rev-vdW-DF2 gives AlH(CH3)2Cl* dissociation to AlH(CH3)Cl* + CH3* on Al3Ti(110)-Al (remark: the saddle is mainly another motion than the bond's breaking) an Al-C bond length in the transition state (breaking bond) of 2.06 Å, a TS imaginary mode frequency with a frozen slab (absolute value) of 56 cm-1, a Q_ads^TS (Bader, net) of -1.31 e and a zero-point energy correction to the forward activation energy of -0.02 eV.